Calculated properties

* Ga<sub>2</sub>AuTa in P4/mmm: r2SCAN D<sub>calc</sub> 13.28 g/cm3, mean nearest-neighbor separation 2.800 Å, a-axis length 4.144 Å, lattice parameter c 3.768 Å, avg. NN distance at the Au site (12 neighbors) 2.844 Å
* Pt<sub>2</sub>Ta<sub>3</sub> in I4/mmm: r2SCAN D<sub>calc</sub> 18.23 g/cm3, mean nearest-neighbor separation 2.744 Å, a-axis length 3.346 Å, lattice parameter c 15.19 Å, avg. NN distance at the Pt site (14 neighbors) 2.976 Å